| crystal | case | method | remark | result |
|---|---|---|---|---|
| the gas-phase protolysis ScCp3 + N2H4 → Sc(NH2NH)Cp2 + CpH | - | ωB97M-V//ωB97X-D3(BJ) | this method missed its lab check on activation energies | enthalpy of the singlet transition state for step 2 of 2 relative to the separated reactants at 298 K 4.8 kJ/mol |
| rutile (titanium(IV) oxide) | titanium-site iridium (Ir$_\text{Ti}$), charge +2, spin 3/2, about D2h symmetry, nucleus: Ir with 6 O at 1.89 to 1.94 Å, part of the defect and with the most spin | DD-PBE0 on HSE06 geometries | - | site spin magnetisation (Voronoi-cell integration) 1.509 electrons |